DFT results

Calculations on a 2D sheet of SnHfSe$_{3}$ (P2$_{1}$/m) (layer number N = 1) with rVV10 yield an energy of cleavage of 0.35 J/m2.